{"formula": "monoclinic NiIr7Ge4", "sg": "#12", "xc": "SevenNet-l3i5 (machine-learned potential)", "ΔH_f [eV/atom]": -0.1}
{"formula": "monoclinic ZnHgMg2S4", "sg": "#8", "xc": "DFT-HSE06", "unit-cell parameter a [angstrom]": 13.22, "lattice constant b [angstrom]": 4.000, "c-axis length [angstrom]": 6.968, "theoretical density [g cm⁻³]": 4.052, "average distance from each atom to its closest neighbor [angstrom]": 2.412, "conventional-cell β [deg]": 99.92}
{"formula": "Zr4Ir4Si3Ge", "sg": "Pm", "case": "-4.5% uniaxial strain along [100]", "xc": "rMGGAC", "calculated E_gap [eV]": 0.0}
{"formula": "orthorhombic W3NbS4Se4", "sg": "#44", "case": "uniaxial strain ε = +3% along [001]", "xc": "rVV10", "density of electronic states g(E) within roughly 0.4 eV on either side of the Fermi level [states/eV per atom]": 0.335, "strain energy per atom [meV/atom]": 9.383, "stress along the uniaxial loading direction (positive for tension) [GPa]": 4.740}
{"formula": "LaCu2BiO2Te2", "sg": "Cmm2", "case": "P4mm order", "xc": "DFT-r2SCAN", "unit-cell parameter a [angstrom]": 5.818, "lattice constant b [angstrom]": 5.819, "c-axis length [angstrom]": 9.481, "theoretical density [g cm⁻³]": 7.885, "average distance from each atom to its closest neighbor [angstrom]": 2.507}
{"formula": "triclinic Th2NAsO", "sg": "#1", "xc": "DFT-PBEsol", "electron band mass [m_0]": 0.65}
{"formula": "KInBr3", "sg": "R-3", "case": "on the lattice of KInCl3", "xc": "DFT-r2SCAN", "average distance from each atom to its closest neighbor [angstrom]": 2.778, "d_avg (Br site to first-shell neighbours) [angstrom]": 2.651}
{"formula": "CaH2O2", "sg": "P-3m1", "xc": "AFQMC", "cohesive energy (E_coh) [eV/atom]": 4.457, "experiment": "cohesive energy 2097.9 kJ/mol (298 K, standard enthalpy of atomisation)"}
{"formula": "MoRuIrO6", "sg": "P3m1", "xc": "MACE-MPA-0 (machine-learned potential)", "mean atomic volume [Å³ per atom]": 10}
{"formula": "orthorhombic Pb6V2Nb", "sg": "#21", "xc": "SOGGA", "density of electronic states g(E) within roughly 0.2 eV on either side of the Fermi level [states/eV per atom]": 0.806, "spin polarisation in the vicinity of the Fermi level [%]": 8.80, "maximum site-projected spin moment [μ_B]": 2.176}
{"formula": "rhombohedral Lu2CCl2", "sg": "#166", "case": "+2% strain along [1-100], no Poisson relaxation", "xc": "DFT-r2SCAN", "remark": "doubtful", "electron band mass [m_0]": 0.51}
{"formula": "Ru4PdGa5", "sg": "P4/mmm", "xc": "DFT-r2SCAN", "theoretical density [g cm⁻³]": 10.45, "average distance from each atom to its closest neighbor [angstrom]": 2.583, "unit-cell parameter a [angstrom]": 3.021, "c-axis length [angstrom]": 14.97, "mean distance between the palladium site and the 14 closest atoms [angstrom]": 2.823}
{"formula": "tetragonal RuCaBa2Se6", "sg": "#87", "xc": "DFT (LDA)", "density of electronic states g(E) within roughly 0.2 eV on either side of the Fermi level [states/eV per atom]": 0.768, "spin polarisation in the vicinity of the Fermi level [%]": -16.90, "maximum site-projected spin moment [μ_B]": 0.272}
{"formula": "orthorhombic Co2MoHf3Ge3", "sg": "#38", "xc": "DFT-HSE06", "minimum optical phonon frequency ω_min at the Γ point (imaginary modes negative) [cm⁻¹]": 78.78}
{"formula": "monoclinic Pt2La8Se2TeS3", "sg": "#12", "case": "-2.25% (100) biaxial strain, out-of-plane dimension fixed", "xc": "DFT-PBEsol", "calculated E_gap [eV]": 0.0}
{"formula": "cubic Y2C3", "sg": "#220", "case": "uniaxial strain ε = +0.8% along [001]", "xc": "DFT-PBEsol", "mean atomic volume [Å³ per atom]": 14}
{"formula": "monoclinic C2H2Cl4", "sg": "#14", "xc": "r2SCAN+D3(BJ)", "remark": "without LO-TO splitting", "highest optical phonon frequency at Γ [cm⁻¹]": 3114}
{"formula": "Pd2Pb3", "sg": "P63/mmc", "xc": "PET-OMAD-S (machine-learned potential)", "C44 [GPa]": 25.54, "Poisson's ratio (Hill)": 0.394, "longitudinal wave velocity of the polycrystalline aggregate [km/s]": 2.864, "aggregate shear-wave velocity V_S [km/s]": 1.199, "Debye characteristic temperature from elastic data [K]": 140.8}
{"formula": "cubic AlCu4", "sg": "#198", "case": "under biaxial strain of +2% in the (110) plane", "xc": "DFT-r2SCAN", "mean atomic volume [Å³ per atom]": 12}
{"formula": "Sn4Cd3PbSe2Te6", "sg": "Pm", "xc": "PET-OMAD-S (machine-learned potential)", "minimum optical phonon frequency ω_min at the Γ point (imaginary modes negative) [cm⁻¹]": 29.68}
{"formula": "orthorhombic Zn3CdS2Se2", "sg": "#25", "xc": "DFT-HSE06", "Debye characteristic temperature from elastic data [K]": 277.4}
{"formula": "tetragonal BiTi2Hf2Sb", "sg": "#107", "xc": "SevenNet-0 (machine-learned potential)", "B_0 [GPa]": 113}
{"formula": "orthorhombic Ga5Cd3Mg", "sg": "#42", "case": "+3.6% shear deformation between [100] and [001]", "xc": "r2SCAN+D3(BJ)", "density of electronic states g(E) within roughly 0.2 eV on either side of the Fermi level [states/eV per atom]": 0.347}
{"formula": "cubic NiZn5Se8", "sg": "#216", "xc": "MACE-MPA-0 (machine-learned potential)", "mean atomic volume [Å³ per atom]": 22}